First-principles data

yttrium monoaluminate (Pnma, #62), -1.2% uniaxial strain along [100]
functional: r2SCAN+D3(BJ)
remark: without LO-TO splitting
highest-frequency Γ mode without LO–TO splitting: 758 cm^-1

Sr-Ca-Ga compound SrCa2Ga4 (Immm, #71)
functional: HSE06
computed VBM–CBM gap: 0.0 eV